Calculations on M'-yttrium orthotantalate [P2/c] (at 5 GPa) with PBE yield a largest Y–ligand distance in the first coordination shell of 2.491 Å and a ΔV/V_0 of -3.471 %.
Calculations on FeB-type YNi (at 5 GPa) with PBEsol yield a largest Y–ligand distance in the first coordination shell of 2.822 Å and a ΔV/V_0 of -5.353 %.
With PBEsol, we obtain for monoclinic Nb2 O8 Sc1 Y1 [P2] (-1.5% (001) biaxial strain) a largest Y–ligand distance in the first coordination shell of 2.413 Å and a strain component in the direction normal to (001) of 0.950 %.